Calculated properties

Formula  Symmetry  System  Theory  Remark  Result
příbramite (copper antimony diselenide)  -  T = 300 K  r2SCAN+rVV10  -  frequency below which heat is carried (50%) 29 cm-1; frequency below which heat is carried (90%) 62 cm-1
Ca3In2Si3O12  Ia-3d  T = 600 K  r2SCAN  -  frequency below which heat is carried (50%) 62 cm-1; frequency below which heat is carried (90%) 226 cm-1
Ba2HOBr  P3m1  -  r2SCAN+rVV10  -  rms displacement along one axis at 0 K (Ba) 0.039 Å; rms displacement along one axis at 0 K (O) 0.067 Å; rms displacement along one axis at 0 K (H) 0.146 Å; rms displacement along one axis at 0 K (Br) 0.051 Å
Mg2ZnF6  P-3m1  at 300 K  r2SCAN  -  frequency below which heat is carried (50%) 66 cm-1; frequency below which heat is carried (90%) 207 cm-1
Ca4SnSe5  C2/m  conduction electrons  r2SCAN with spin–orbit coupling  -  Seebeck coefficient at 600 K (doping 1e+18 per cm³) -596 μV/K; Seebeck coefficient at 600 K (doping 1e+19 per cm³) -398 μV/K; Seebeck coefficient at 600 K (doping 1e+20 per cm³) -209 μV/K; Seebeck coefficient at 600 K (doping 1e+21 per cm³) -63 μV/K
Rb2U3O8(TeO3)2  P-1  holes  r2SCAN with spin–orbit coupling  -  Seebeck coefficient at 300 K (doping 1e+18 per cm³) 646 μV/K; Seebeck coefficient at 300 K (doping 1e+19 per cm³) 448 μV/K; Seebeck coefficient at 300 K (doping 1e+20 per cm³) 255 μV/K; Seebeck coefficient at 300 K (doping 1e+21 per cm³) 84 μV/K
KGeON  Pca2_1  -  r2SCAN  -  strongest infrared line 685 cm-1; strongest infrared line's intensity 594 km/mol; total infrared intensity 2436 km/mol; highest polar longitudinal frequency 864 cm-1
LuTa7O19  P-6c2  -  r2SCAN  -  elastic constant (C11) 293 GPa; elastic constant (C12) 238 GPa; elastic constant (C13) 98.0 GPa; elastic constant (C33) 376 GPa; elastic constant (C44) 75.0 GPa
InGaS3  Cmc21  at 600 K  r2SCAN+rVV10  -  lattice thermal conductivity (a) 3.9 W/(m K); lattice thermal conductivity (b) 0.76 W/(m K); lattice thermal conductivity (c) 3.4 W/(m K)
shandite-type Pd3Tl2S2  -  -  r2SCAN  -  electron phonon coupling lambda 0.44; three lowest branches share of lambda 31 %; superconducting temperature 0.27 K; superconducting temperature anisotropic 0.34 K; superconducting temperature by McMillan's formula 0.34 K; superconducting temperature by Allen and Dynes formula 0.34 K
PbNiIO6  P312  -  r2SCAN  may be too low, without LO-TO splitting  highest phonon frequency 712 cm-1
Mg2MnO2(BO3)  Pbam  -  r2SCAN+U  -  formation energy -2.74 eV per atom
CaBi3O6  R-3  -  r2SCAN with spin–orbit coupling  The undoped crystal's own electrons and holes change the coefficient by 10 μV/K or more up to 10²¹ per cm³ at 300 K, up to 10²¹ at 600 K and up to 10²¹ at 900 K, and the second set's often at heavier doping and lower temperature too. Those values hang on the overlap, and on giving electrons and holes the same relaxation time. r2SCAN can close a real gap. HSE06 gives these bands no gap  undoped conductivity over relaxation time (a, 300 K) 21 ×10¹⁸ per Ω m s; undoped conductivity over relaxation time (a, 600 K) 21 ×10¹⁸ per Ω m s; undoped conductivity over relaxation time (a, 900 K) 20 ×10¹⁸ per Ω m s; undoped conductivity over relaxation time (c, 300 K) 400 ×10¹⁸ per Ω m s; undoped conductivity over relaxation time (c, 600 K) 390 ×10¹⁸ per Ω m s; undoped conductivity over relaxation time (c, 900 K) 370 ×10¹⁸ per Ω m s
rhombohedral FeF3  R-3c  -  r2SCAN+U  -  isochoric specific heat at 298 K 0.731 J/(g K)
Tm2ZnS4  Pnma  T = 300 K  r2SCAN  -  frequency below which heat is carried in 100 nm grains (50%) 44 cm-1; frequency below which heat is carried in 100 nm grains (90%) 101 cm-1
PbFCl-type strontium fluoride chloride  -  T = 600 K  r2SCAN  -  median free path (heat carriers) 4.0 nm; median speed (heat carriers) 2.3 km/s; median lifetime (heat carriers) 1.8 ps